rhombohedral Nd2CoAlO6 (R-3), temperature: 300 by r2SCAN+U → largest eigenvalue of κ_lat (r2SCAN+U, phonon BTE, T = 300 K) 6.11 W/mK, average lattice thermal conductivity of the isotopically pure crystal at 300 K (BTE, r2SCAN+U) 4.87 W/mK, four-phonon contribution to the total scattering rate of heat-carrying phonons at 300 K (BTE, r2SCAN+U) 14 %, r2SCAN+U BTE phonon MFP at 50% thermal conductivity accumulation at 300 K 19.5 nm
rhombohedral Ca2CoTaO6 (R-3), temperature: 300 by r2SCAN+U → largest eigenvalue of κ_lat (r2SCAN+U, phonon BTE, T = 300 K) 2.67 W/mK, average lattice thermal conductivity of the isotopically pure crystal at 300 K (BTE, r2SCAN+U) 2.58 W/mK, mean phonon Γ/ω (r2SCAN+U, 300 K) 4.0 %, r2SCAN+U coherence fraction κC/(κP + κC) at 300 K 23 %, four-phonon contribution to the total scattering rate of heat-carrying phonons at 300 K (BTE, r2SCAN+U) 25 %, r2SCAN+U BTE phonon MFP at 50% thermal conductivity accumulation at 300 K 1.6 nm